* Pt3PdTe8 [R-3m]: HSE06+D3(BJ) (remark: doubtful: it includes the strain energy of another functional's geometry) formation energy from the elements -0.39 eV/atom